Formula & Symmetry & Case & Theory & Remark & Result \\
\hline
BaVNiP2 & I-4m2 & - & PBEsol & - & density of states within about 0.4 eV of the Fermi energy 0.544 states/eV per atom; spin polarization near the Fermi level 27.33 %; maximum spin magnetic moment on a single atom 0.930 μB \\
tetragonal Y5RuIr4(110) surface & P4/mmm & slab thickness = 7.2 Å & r2SCAN & - & γ_surf 1.61 J/m² \\
tetragonal ordered Sc0.5In0.5N & P-4m2 & - & r2SCAN & - & cell length a 3.509 Å; c-axis lattice parameter 4.871 Å \\
tetragonal TaNb2W3(101) surface & P4/mmm & slab thickness = 12.2 Å & r2SCAN+SOC & - & density of states within about 0.2 eV of the Fermi energy 0.811 states/eV per atom \\
MgCdZnTe3 & Imm2 & (010) surface, 8.9 Å film & PET-OMat-S (machine-learned potential) & - & γ_surf 0.23 J/m² \\
orthorhombic Ba2PdZn4Ge3 & C222 & aluminum on the zinc site (site 3 of 3), site fraction 1/12 & r2SCAN & doubtful & substitutional energy -0.21 eV \\
Cd5HgO6 & C2/m & Ga substituting for Cd (site 2 of 3), 1 in 15 & PBEsol & - & density of states within about 0.4 eV of the Fermi energy 0.039 states/eV per atom \\
triclinic Sn2Si5CGe6 & P1 & neutral vacant tin site, 42-atom supercell, referenced to the pure elements & HSE06 & doubtful: it includes the strain energy of another functional's geometry & defect formation energy 3.55 eV \\
tetragonal ZrTi2Ru3 & P4/mmm & - & r2SCAN & - & cell length a 3.131 Å; c-axis lattice parameter 9.437 Å; ρ 8.798 g cm⁻³; mean nearest-neighbour (NN) spacing 2.696 Å; shortest interatomic distance 2.676 Å \\
Au4SnGeSb2 & Imma & - & PBEsol & - & atomic volume 21.6 Å³/atom \\
orthorhombic YInN2 & Pmmm & - & r2SCAN & - & atomic volume 13.7 Å³/atom \\
Hf5Te4 & I4/m & S substituting for Te, 1 in 12 & PBEsol & - & density of states within about 0.4 eV of the Fermi energy 0.546 states/eV per atom \\